crystal; system; functional; remark; result
layered hexagonal (held flat) ZnO with Mg on 50% of the cation sites; clamped to the wurtzite phase's (0001) plane at +2% biaxial strain, one quasi-random Zn24Mg24O48 cell; HSE06 on r²SCAN+rVV10 geometries; this method missed its lab check; calculated band gap (counting any defect levels) 3.9 eV
rock-salt Al0.75Sc0.25N doped with 2.08 at.% B (cation basis); fully relaxed, single Al35Sc12BN48 SQS; HSE06 on r²SCAN+rVV10 geometries; this method missed its lab check; calculated band gap (counting any defect levels) 3.0 eV
perovskite-phase SrZrO3; (001)-oriented film under +1% biaxial strain, Pnma phase; DD-PBE0 on r²SCAN+rVV10 geometries; not checked against measurements; calculated band gap 5.8 eV
tetragonal (P42/nmc) Hf0.5Zr0.5O2 with Ca on 3.12% of the cation sites and compensating vacancies on 1.56% of the O sites; clamped to the polar phase's (111) plane at -3% biaxial strain, in its own lowest orientation, one quasi-random Zr16Hf15CaO63 cell; r2SCAN; "not checked against measurements; the tetragonal cell is distorted, and is tetragonal only on average"; calculated band gap (counting any defect levels) 4.0 eV
perovskite SrTiO3 with 1 Sr for Ti and 1 O vacancy in 8 formula units; lowest arrangement found, stress-free, space group P1; PBEsol; not checked against measurements; calculated band gap 2.3 eV
wurtzite AlN doped with Sc (33.3% of all cation sites), with the dopants restricted to alternating c-planes; fully relaxed Al32Sc16N48 supercell; HSE06 on r²SCAN+rVV10 geometries; this method missed its lab check; calculated band gap (counting any defect levels) 4.8 eV
zinc blende ZnO with Li on 16.7% of the cation sites and B on 16.7% of the cation sites; stress-free, one quasi-random Zn32Li8B8O48 cell; r2SCAN; the same calculation in HSE06 missed its lab check; calculated band gap (counting any defect levels) 1.9 eV
t-phase Hf0.5Zr0.5O2 (space group P42/nmc) with 6.25 cation% Si; on a (001) polar-phase template at -3% epitaxial strain, in its own energetically favored orientation, one Hf15Zr15Si2O64 quasirandom configuration; HSE06 on r²SCAN+rVV10 geometries; "not checked against measurements; the tetragonal cell is distorted, and is tetragonal only on average"; calculated band gap (counting any defect levels) 5.8 eV
rutile TiO2 with 2 Sc for Ti and 1 O vacancy in 8 formula units; lowest arrangement found, (101) film clamped to the lattice of RuO2, space group P1; DD-PBE0 on r²SCAN+rVV10 geometries; not checked against measurements; calculated band gap 3.9 eV
antiparallel-stacked ZrSe2 bilayer in the AbC AcB configuration; at 4 GPa vertical pressure, sites listed from the bottom up, capitals for anions; HSE06 on r²SCAN+rVV10 geometries; not checked against measurements; calculated band gap 1.2 eV
Ca-doped polar orthorhombic ZrO2 (Pca2₁) with Ca on 3.12% of cation sites and charge-compensating vacancies on 1.56% of O sites; (001) film with ε_xx = ε_yy = +2% in the film plane, one Zr31CaO63 SQS supercell, all polar units switched together via the tetragonal phase; HSE06 on r²SCAN+rVV10 geometries; the tetragonal structure is no minimum here, so the path may pass by others; calculated band gap (at the transition state) 5.4 eV
Hf0.5Zr0.5O2 + 6.25 at.% Y (cation basis), orthorhombic Pbca, antipolar, with 1.56% of O sites empty to balance the dopant charge; on a (111) polar-phase template at -3% epitaxial strain, in its own energetically favored orientation, one Hf15Zr15Y2O63 quasirandom configuration; HSE06 on r²SCAN+rVV10 geometries; not checked against measurements; calculated band gap (counting any defect levels) 4.9 eV
polar orthorhombic (Pca21) Hf0.5Zr0.5O2 with Ga on 6.25% of the cation sites and compensating vacancies on 1.56% of the O sites; stress-free, one quasi-random Hf15Zr15Ga2O63 cell; HSE06 on r²SCAN+rVV10 geometries; not checked against measurements; calculated band gap (counting any defect levels) 5.1 eV
polar orthorhombic Hf0.5Zr0.5O2 (space group Pca2₁); (001) film, biaxial strain ε = +1%, one quasi-random cation arrangement in a Hf16Zr16O64 cell; r2SCAN; not checked against measurements; calculated band gap 4.6 eV
Hf0.5Zr0.5O2:(La,F) in the polar Pca2₁ phase, 6.25% cation-site La and 3.12% anion-site F; fully relaxed, single Hf15Zr15La2O62F2 SQS; r2SCAN; not checked against measurements; calculated band gap (counting any defect levels) 4.5 eV
AbA CbC-stacked heterobilayer of Janus H-MoSTe (Te-Mo-S from bottom to top) on WSe2; atomic planes listed from the bottom, A/B/C for anions, layers strained to share one in-plane unit cell; HSE06 on r²SCAN+rVV10 geometries; not checked against measurements; calculated band gap 1.3 eV
Si-doped wurtzite GaN with Si on 18.8% of cation sites and charge-compensating vacancies on 6.25% of cation sites; zero stress, single Ga36Si9N48 SQS, homogeneous polarization switching via the nonpolar h-BN-like phase; HSE06 on r²SCAN+rVV10 geometries; -; calculated band gap (at the transition state) 2.9 eV
Mg/Nb co-doped rocksalt GaN with 4.17% Mg and 2.08% Nb on the cation sites; fully relaxed, single Ga45Mg2NbN48 SQS; r²SCAN+rVV10; the same calculation in HSE06 missed its lab check; calculated band gap (counting any defect levels) 1.2 eV
wurtzite AlN with In on 16.7% of the cation sites; stress-free, one quasi-random Al40In8N48 cell, lowest unconstrained path found for polarization reversal in 48 formula units; HSE06 on r²SCAN+rVV10 geometries; -; calculated band gap (at the transition state) 3.9 eV
Ti-doped wurtzite Zn0.67Mg0.33O with Ti on 2.08% of cation sites and charge-compensating vacancies on 2.08% of cation sites; stress-free, single Zn30Mg16TiO48 special quasirandom structure, lowest-barrier path found without constraints for polarization reversal in 48 formula units; HSE06 on r²SCAN+rVV10 geometries; -; calculated band gap (at the transition state) 3.3 eV
wz-GaN with a cation-site Lu concentration of 16.7%; (0001) film under +3% biaxial strain, one quasirandom Ga40Lu8N48 supercell, lowest of the unconstrained polarization-reversal paths found, 48 f.u. reversed; HSE06 on r²SCAN+rVV10 geometries; -; calculated band gap (at the transition state) 2.6 eV
Ti-substituted Pca2₁ HfO2, 6.25% of cation sites; (111) film with ε_xx = ε_yy = -3% in the film plane, one Hf30Ti2O64 SQS supercell, all polar units switched together via the tetragonal phase; HSE06 on r²SCAN+rVV10 geometries; -; calculated band gap (at the transition state) 4.6 eV
wz-AlN with a cation-site B concentration of 25%; fully relaxed, single Al36B12N48 SQS; HSE06 on r²SCAN+rVV10 geometries; this method missed its lab check; calculated band gap (counting any defect levels) 5.2 eV
polar orthorhombic (space group No. 29) HfO2 with Y on 6.25% of cation sites, compensating V_O on 1.56% and uncompensated V_O on 3.12% of O sites; stress-free, single Hf30Y2O61 special quasirandom structure, lowest-barrier path found without constraints for polarization reversal in 32 formula units; HSE06 on r²SCAN+rVV10 geometries; "an electronic state is unsure; the saddle is unconfirmed"; calculated band gap (at the transition state) 1.5 eV